Crystal; Functional; Remark; ΔHr(T = 298 K) [kJ mol⁻¹]
gas-phase insertion NbH3Cp2 + SiH2 → NbH2(SiH3)Cp2; PW6B95-D3(BJ)//ωB97X-D3(BJ); the same calculation in ωB97M-V missed its lab check on transition metals' reaction enthalpies; -284.9